Calculated properties

Compound  Symmetry  System  Theory  Remark  Activation energy for Mo-vacancy-mediated diffusion at equilibrium under Mo-rich conditions, referenced to the most stable site [eV]  Equilibrium E$_{a}$ for Mo-vacancy-assisted diffusion from the ground-state site, Si-rich [eV]
Mo$_{3}$Si  Pm$\bar{3}$n, no. 223  dissolved Na, Δμ$_{i}$ ≤ 0 and vacancy E$_{f}$ ≥ 0 as the only bounds on the rich limits, no limits from other compounds  r²SCAN  this method missed its lab check  4.76  4.32